compound & functional & remark & intersite standard deviation of the (+1/-1) level position (hydride centres only in the -1 state) [eV] \\
\hline
interstitial H in amorphous InGaZnO4 (cooled at 270 K/ps) & HISS & a learned potential made the glass; not checked against measurements & 0.20 \\